Ag2Cr2S6Si in C2/m, #12, (010)-oriented surface, 5.1 Å film by HSE12 (remark: not the ground state) → net magnetic moment 0.55 μB/atom
AgCu2GaS4 in Pmn21, (110) surface, 9.7 Å film by LDA → work function 6.06 eV